[DFT (r2SCAN)] Mo6ScNa9O24 (R-3), (02-21) facet: specific surface energy = 0.4 J/m²
[DFT (r2SCAN)] B16BiAs8P7 (I-4), (100) facet: specific surface energy = 2.0 J/m²
[r2SCAN+U+rVV10] ScCuBa2O4 (P4/mmm), (100) facet: specific surface energy = 1.1 J/m²
[DFT (r2SCAN)] La32PN31 (P4mm), (100) facet: specific surface energy = 0.7 J/m²